Pd8Al2Sn [C2/m] by r2SCAN -> formation energy from the elements -0.61 eV/atom
monoclinic Na3AmV2O8 [P2_1/c] by r2SCAN -> formation energy from the elements -2.63 eV/atom
hexagonal Nb2BSb [P6_3/mmc] by r2SCAN -> formation energy from the elements -0.53 eV/atom
hexagonal Tm5Sb3 [P6_3/mcm] by r2SCAN+rVV10 -> formation energy from the elements -1.04 eV/atom
NaPdNpSe3 [P21/m] by r2SCAN+rVV10 -> formation energy from the elements -1.19 eV/atom
trigonal K3Li2HgF9 [P-3m1] by r2SCAN -> formation energy from the elements -2.41 eV/atom
orthorhombic Sr4SbNTe [Cmcm] by r2SCAN+rVV10 -> formation energy from the elements -1.39 eV/atom
trigonal HfNb2Te4Se2 [P3m1] by r2SCAN+rVV10 -> formation energy from the elements -0.80 eV/atom
tetragonal BaIr2GeB [I4mm] by r2SCAN -> formation energy from the elements -0.63 eV/atom
gamma-Cu3Sn by r2SCAN -> formation energy from the elements 0.09 eV/atom [measured: Cu3Sn (ε): formation enthalpy -30 kJ/mol]
FeBr3 [P1] by r2SCAN+U+rVV10 -> formation energy from the elements -0.57 eV/atom [measured: FeBr3 (hexagonal, R-3): formation enthalpy -267 kJ/mol, or -0.692 eV/atom]
monoclinic Ni4Cu2Zn3 [C2/m] by r2SCAN -> formation energy from the elements -0.10 eV/atom
orthorhombic Y7C2Bi3 [Cmmm] by r2SCAN+rVV10 -> formation energy from the elements -0.75 eV/atom
tetragonal Ba5Pt2Ge [I4/mcm] by r2SCAN -> formation energy from the elements -0.70 eV/atom
Tl2HfSnS5 [Cmc21] by r2SCAN+rVV10 -> formation energy from the elements -0.90 eV/atom
rhombohedral YInPo2 [R-3m] by r2SCAN+rVV10 -> formation energy from the elements -0.90 eV/atom
orthorhombic Sc2Zr3In3 [Pmmm] by r2SCAN -> formation energy from the elements -0.37 eV/atom
monoclinic K3US4 [P2/c] by r2SCAN+rVV10 -> formation energy from the elements -1.64 eV/atom
monoclinic Cu3Ag [C2/m] by r2SCAN -> formation energy from the elements 0.10 eV/atom
Ru3GaGe2 [P4/mmm] by r2SCAN -> formation energy from the elements -0.28 eV/atom
triclinic C14H24LiP [P-1] by r2SCAN+rVV10 -> formation energy from the elements -0.12 eV/atom
monoclinic Co2P3O10 [C2/c] by r2SCAN+U -> formation energy from the elements -2.07 eV/atom
rhombohedral Cs2Th(BO3)2 [R-3m] by r2SCAN -> formation energy from the elements -2.88 eV/atom
Sc2Mn17C3 [P1] by r2SCAN -> formation energy from the elements -0.06 eV/atom